## Sr2Au2In3 (space group C2/m)
r2SCAN results
remark: metallic, and in good metals electrons carry most of the heat
Pugh ratio (K/G): 2.58
longitudinal sound velocity vL: 3.05 km s⁻¹
sound velocity vT (shear mode): 1.54 km s⁻¹
mean sound velocity vm: 1.73 km s⁻¹
TD: 173 K
κ_min: 0.38 W/m-K

## C8H6Cl2CuN2 (space group C2/m)
r2SCAN+rVV10 results
me*: 23.00 m₀

## CoRhGe2 (space group Pmc21)
r2SCAN results
total magnetic moment per atom: 0.00 μ_B/atom

## low-temperature V3O5
r2SCAN+U results
average Bader volume per V atom: 7.7 Å^3
average Bader volume per O atom: 11.9 Å^3

## Na2InNpCl6 (space group R3)
r2SCAN+rVV10 results
separation of the two highest valence bands in the VBM spin channel: 0.09 eV
energy separation between the spin-up and spin-down valence-band maxima: 1.20 eV

## Be2As2O7 (space group C2/c)
r2SCAN results
density-of-states mass of conduction electrons: 0.57 m₀
effective density of states in the conduction band at 300 K: 1.1e+19 cm^-3
energy difference between the first and second conduction bands: 1.15 eV
hole mass: 6.0 m₀
DOS effective mass m*_DOS (holes): 11 m₀
valence band effective density of states Nv at 300 K: 9.4e+20 cm^-3

## Ni3Sn-type LaAl3 (space group P63/mmc)
r2SCAN results
per-atom electron population of the occupied La(5d) states: 2.5
normalized first moment of the occupied La 5d projected density of states about EF: -1.79 eV
per-atom electron population of the occupied La(4f) states: 0.1
normalized first moment of the occupied La 4f projected density of states about EF: -1.23 eV
per-atom electron population of the occupied Al(3p) states: 2.1
normalized first moment of the occupied Al 3p projected density of states about EF: -2.90 eV

## CaZn2GaAl (space group Imm2)
r2SCAN results
per-atom electron population of the occupied Al(3p) states: 2.9
normalized first moment of the occupied Al 3p projected density of states about EF: -3.11 eV